First-principles data

Within DFT-HSE06, lanthanum sulfide in C2/m is found to have a theoretical band-gap energy of 3.0 eV. Experiment gives La2S3 (phase not stated) a band gap of 2.91 eV.
Within M11, ZnMg3Se4 in P-43m is found to have a theoretical band-gap energy of 7.6 eV.
KCs2OCl in P4/mmm was studied in DFT-PBEsol, where its theoretical band-gap energy equals 0.5 eV.
Within DSH, Ga3BP4 in P-4m2 (ε_biax = +0.75% in the (001) plane) is found to have a theoretical band-gap energy of 1.5 eV.
Zr3LaN4 in Pm-3m was studied in N12-SX, where its theoretical band-gap energy equals 0.0 eV.
In3Al2N2P3 in R3m was studied in DFT-HSE06, where its theoretical band-gap energy equals 0.0 eV.
Within HSE03, Rb2CrF5 in P4/mmm is found to have a theoretical band-gap energy of 4.8 eV.
PtSn2Ti2S10 in P-3m1 was studied in DFT-PBEsol, where its theoretical band-gap energy equals 0.3 eV.
Within DFT-HSE06, TaTlK2Se4 in I-42m (ε_biax = -3.6% in the (001) plane) is found to have a theoretical band-gap energy of 2.8 eV.
Y3ZnCd2In6 in C2/m was studied in HSEsol+SOC, where its theoretical band-gap energy equals 0.0 eV.
GaFeBa2 in R3m was studied in DFT-r2SCAN, where its theoretical band-gap energy equals 0.0 eV.
Within DFT-HSE06, double perovskite La2MgGeO6 (under 10 GPa pressure) is found to have a theoretical band-gap energy of 6.0 eV.
Pt3NiSi8 in Pm-3m was studied in DFT-HSE06, where its theoretical band-gap energy equals 0.0 eV.
Within DFT-PBEsol, RuNb5 in P4/mmm (uniaxial strain ε = -0.8% along [100]) is found to have a theoretical band-gap energy of 0.0 eV.
Within HSE12s, MgZn4Se3Te2 in Cm is found to have a theoretical band-gap energy of 2.3 eV.
Within rVV10, C2ClNO in P-1 (under 1.5 GPa pressure) is found to have a theoretical band-gap energy of 2.9 eV.
Within HSE12s, Ga2RhRu in P4/mmm is found to have a theoretical band-gap energy of 0.0 eV.
AlBP2 in Pmc21 was studied in DFT-r2SCAN, where its theoretical band-gap energy equals 0.7 eV.
Y2PtTe in R3m was studied in HSE12, where its theoretical band-gap energy equals 0.0 eV.
Within DFT-PBEsol, gallium phosphide in P-6m2 is found to have a theoretical band-gap energy of 0.0 eV. In experiments on GaP (F-43m), the band gap is 2.27 eV.
Within DFT (LDA), Ga5PdSc in P4/mmm is found to have a theoretical band-gap energy of 0.0 eV.
Ag4PtPd4 in I4/mmm (uniaxial strain ε = +2% along [001]) was studied in r²SCAN+rVV10, where its theoretical band-gap energy equals 0.0 eV.
Within LAK, Zr2S2SeTe in P3m1 is found to have a theoretical band-gap energy of 0.0 eV.
Within PBEsol+DMFT, Pt2Mo5W in P-4m2 is found to have a theoretical band-gap energy of 0.0 eV.